First-principles data

amorphous SiO₂ bearing 2.1 O-bound trimethylsilyl (TMS) groups and 2.1 OH per square nanometer, band of the antisymmetric Si-O stretch of OH bonded to Si (mixed with the motion of the slab's own bonds; one mode per cell), cell area 1.5 nm²; DFT (PBEsol) (remark: not checked against measurements; one small patch, and a learned potential made the glass; rough, from few k-points); infrared band strength per cell, summed over the two in-plane axes 14 km/mol
H/Si(001)-(2×1) (fully covered apart from the reacting sites), band of the antisymmetric deformation of GeH3 bonded to Ge (mixed with the antisymmetric deformation of GeH3 bonded to Si; 3 modes per cell) at the reacting site after the step Ge2H6(g) → GeH3* + GeH3* (at neighbouring atoms of two dimers in one row (bare Si and bare Ge)), cell area 2.4 nm²; DFT (PBEsol) (remark: not checked against measurements; the product may have lower forms; rough, from few k-points); infrared band strength per cell, summed over the two in-plane axes 130 km/mol
a-Al₂O₃ with 7.2 surface OH sites per nm², band of the antisymmetric C-H stretch of CH3 bonded to Si (6 modes per cell) at the reacting site after the step O-H* + SiMe3(NMe2) → O-SiMe3* + HNMe2, cell area 1.1 nm²; DFT (PBEsol) (remark: not checked against measurements; one small patch, and a learned potential made the glass; the product may have lower forms; rough, from few k-points); infrared band strength per cell, summed over the two in-plane axes 53 km/mol
hydroxylated monoclinic HfO2(-111), with 2.3 terminal OH and 2.3 bridging OH per nm², band of the O-H stretch of OH bonded to Hf (3 modes per cell) at the reacting site before the step O-H* + HfI4 → O-HfI3* + HI, 1.3 nm² cell; rev-vdW-DF2 (remark: not checked against measurements); IR intensity per cell with the field normal to the surface 35 km/mol